{"compound": "YSc6InN8", "space_group": "C2/m", "system": "-1.5% (001) biaxial strain", "method": "DFT-PBEsol", "energy relative to the unstrained cell [meV/atom]": 7.594, "mean in-plane stress, positive in tension [GPa]": -6.838}